- Li₃AgO₃ (P4₂/mnm, #136): DFT-PBE calculated density 3.862 g/cc, avg. NN distance r_NN 1.950 angstrom, lattice constant a 9.205 angstrom, c-axis length 3.586 angstrom, ⟨d_NN⟩ (Ag site, 4-fold coordination) 2.035 angstrom
- Sc2In2BN5 (R3m): DFT-PBEsol calculated density 6.290 g/cc, avg. NN distance r_NN 2.165 angstrom, lattice constant a 3.116 angstrom, c-axis length 37.72 angstrom, ⟨d_NN⟩ (B site, 6-fold coordination) 2.022 angstrom
- Al₃N₂As (P3m1, #156): DFT-PBE calculated density 3.656 g/cc, avg. NN distance r_NN 1.997 angstrom, lattice constant a 3.321 angstrom, c-axis length 8.746 angstrom, ⟨d_NN⟩ (N site, 4-fold coordination) 1.971 angstrom
- In2Ga2As3P (P3m1): DFT-PBEsol calculated density 5.245 g/cc, avg. NN distance r_NN 2.480 angstrom, lattice constant a 4.104 angstrom, c-axis length 13.56 angstrom, ⟨d_NN⟩ (P site, 4-fold coordination) 2.488 angstrom